| Crystal | Space group | System | Theory | Result | experiment |
|---|---|---|---|---|---|
| monoclinic HfSn2S4Se2 | Cm, no. 8 | -1.2% isotropic strain within the (001) plane | rVV10 | lowest Γ-point phonon frequency excluding acoustic modes (imaginary reported as negative) 40.70 cm⁻¹ | - |
| cubic HfGe5N8 | F-43m, no. 216 | - | DFT-HSE06 | calculated E_gap 3.10 eV | - |
| tetragonal NaZn2GaO4 | I-42m, no. 121 | +1% isotropic strain within the (110) plane | DFT-PBEsol | lowest Γ-point phonon frequency excluding acoustic modes (imaginary reported as negative) 138.2 cm⁻¹; mean clamped-ion dielectric constant 4.057; directionally averaged long-wavelength refractive index 2.014 | - |
| BaSrAuAs | F-43m | - | DFT-HSE06 | E_form -1.01 eV atom⁻¹ | - |
| ilmenite-type cadmium metastannate | - | - | RS-DDH | calculated E_gap 3.33 eV | band gap 3.07 eV (ilmenite) |
| tetragonal Mo2Al | I4/mcm, no. 140 | - | DFT-r2SCAN | ρλ product along [001] 7.777 10⁻¹⁶ Ω m² | - |
| SnSi2O6 | C2 | - | DFT-r2SCAN | highest zone-center phonon frequency of the computed cell 1081 cm⁻¹; SiO2–SnO2 mixing energy (P3221 endmembers as reference) 6.615 meV atom⁻¹ | - |
| monoclinic Cd4SSe2Te | C2/m, no. 12 | - | DFT-PBEsol | E_form -0.43 eV atom⁻¹ | - |